HgCd3S3Se (R3m) / DFT (r2SCAN) (remark: without LO-TO splitting) / ω_max(Γ): 291 1/cm
Cs2RuClBr5 (I4mm) / hybrid DFT (HSE06) (remark: doubtful) / calculated band-gap energy: 1.61 eV
hexagonal tungsten carbide / DFT (r2SCAN) / cell length a: 2.912 Å / c: 2.836 Å / crystallographic density Dx: 15.62 g/cm³ / ⟨dNN⟩: 2.199 Å / shortest W–neighbor distance in the first coordination shell: 2.199 Å / largest W–ligand distance in the first coordination shell: 2.199 Å; vs experiment: a = 2.906, c = 2.836 Å (298 K, grains in Co-bonded hard alloy, nitrided, X-ray diffraction), density = 15.7 g/cm³ (α, hexagonal, 293 K)
Sr2Zn2In2Al3Ga (C2), using the Sr2Zn2In2Cd3Ga cell parameters / PET-OMat-S (machine-learned potential) (remark: without LO-TO splitting) / ω_max(Γ): 247 1/cm
HgZn4S5 (I-4m2) / DFT-PBEsol (remark: doubtful) / static dielectric constant κ: 11.6
rock salt lead selenide (Fm-3m), under uniaxial strain of -3.6% in the [111] direction / PET-OMAD-S (machine-learned potential) / E(ε) − E(0): 3.119 meV/atom / uniaxial stress σ (positive in tension): -0.942 GPa
In4GaAs5 (Imm2), using the In4GaP5 cell parameters / hybrid DFT (HSE06) / calculated minimum direct band gap: 1.139 eV; vs experiment: Ga0.2In0.8As (alloy, F-43m): band gap = 0.51 eV (film, 300 K, direct, epitaxial single crystal on (100) GaAs, n = 1e17 to 1e18 cm-3, electroreflectance)
wurtzite zinc sulfide, +0.75% [0001]/[1-100] shear strain / DFT (r2SCAN) / ⟨dNN⟩: 2.333 Å / shortest S–neighbor distance in the first coordination shell: 2.332 Å / largest S–ligand distance in the first coordination shell: 2.337 Å
TiNiCuAl (F-43m) / MACE-MPA-0 (machine-learned potential) / polycrystalline longitudinal elastic wave velocity vl: 6.088 km s⁻¹ / polycrystalline shear wave velocity: 3.100 km s⁻¹ / ΘD (elastic): 437.5 K
Ta2GeSi3 (P4mm) / hybrid DFT (HSE06) / ΘD (elastic): 554.1 K
Sc2InGaO6 (P-3m1) / r²SCAN+D3(BJ) / formation energy per atom: -2.75 eV atom⁻¹
Na4Mg2Zn2SbAs3 (Fmm2) / DFT-PBEsol (remark: doubtful: the gap is so narrow that the bands may be inverted) / orientationally averaged effective hole mass (harmonic average): 0.091 mₑ
BeCdO2 (I-42d), at 3 GPa / DFT (r2SCAN) / cell length a: 4.659 Å / c: 7.544 Å / crystallographic density Dx: 6.223 g/cm³ / ⟨dNN⟩: 1.793 Å / shortest Be–neighbor distance in the first coordination shell: 1.651 Å / largest Be–ligand distance in the first coordination shell: 1.651 Å
V4Fe3W (Im-3m) / OFR2 / calculated band-gap energy: 0.00 eV
Sc6Ir3Cu2Ag (Immm) / DFT (r2SCAN) / volume: 17.1 Å³ per atom
copper(I) cyanide (R3m) / HSE06+D3 / lowest zone-center optical phonon frequency (negative if imaginary): 193.5 1/cm
Ba4BiAsO8 (Cmmm), +1.5% uniaxial strain along [100], other dimensions held / hybrid DFT (HSE06) (remark: without LO-TO splitting) / ω_max(Γ): 673 1/cm
Ag5Cu4 (I4/mmm) / r²SCAN+rVV10+SOC / formation energy per atom: 0.12 eV atom⁻¹
Rh2AgIn (P4/mmm) / optB88-vdW / formation energy per atom: -0.02 eV atom⁻¹
PbZnSnTe3 (Imm2) / DFT-PBEsol / calculated band-gap energy: 0.00 eV
ZrTiCo2Cu2In2 (P-4m2), biaxial ε∥ = +0.8%, (110) plane / hybrid DFT (HSE06) / volume: 15.0 Å³ per atom
Na2Ag2Br3I (P4/mmm) / PET-OMAD-S (machine-learned potential) (remark: doubtful: the cell and its end members may not have kept one structure) / mixing enthalpy with respect to Pm-3m Na4Br3I and Pm-3m Ag4Br3I: 24.44 meV/atom
Li2AgPO4 (I-42m) / DFT (LDA) / calculated band-gap energy: 2.00 eV
rhombohedral aluminum carbide / PBEsol0 / lowest zone-center optical phonon frequency (negative if imaginary): 177.8 1/cm
NaRuPb2O6 (R3) / MACE-MPA-0 (machine-learned potential) / C44: 20.95 GPa / ν_VRH: 0.293 / polycrystalline longitudinal elastic wave velocity vl: 3.326 km s⁻¹ / polycrystalline shear wave velocity: 1.800 km s⁻¹ / ΘD (elastic): 245.2 K
sodium hexafluorotitanate (P-31m) / HSE06+BSE / lowest direct exciton binding energy: 3.885 eV / photon energy of the first optically allowed exciton resonance: 4.072 eV / BSE refractive index at 589 nm: 1.593; vs experiment: Na2TiF6 (hexagonal, P321): refractive index = 1.412 (at 589 nm, along c)
Zn2SnSiAs4 (I-42m), -0.8% biaxial strain in the (001) plane / PET-OMAD-S (machine-learned potential) / lowest zone-center optical phonon frequency (negative if imaginary): 65.89 1/cm
InGa2N3 (Imm2), biaxial ε∥ = -1%, (100) plane / hybrid DFT (HSE06) / calculated band-gap energy: 2.02 eV
Mg2ZnS3 (P-3m1) / DFT-PBEsol / calculated minimum direct band gap: 2.103 eV
K2YO6Br (Fm-3m) / DFT-PBEsol / lowest zone-center optical phonon frequency (negative if imaginary): 125.4 1/cm / optical anisotropy Δn (ne − no): 0.000
NbWAl (Fmm2) / DFT (r2SCAN) / crystallographic density Dx: 10.19 g/cm³ / ⟨dNN⟩: 2.734 Å / cell length a: 4.766 Å / b: 14.28 Å / c: 8.726 Å / average distance from the Nb site to its 14 nearest neighbors: 2.970 Å
AgZn2GaSe4 (I-42m), +2.4% uniaxial strain along [110], other dimensions held / Hartree-Fock / lowest zone-center optical phonon frequency (negative if imaginary): 55.95 1/cm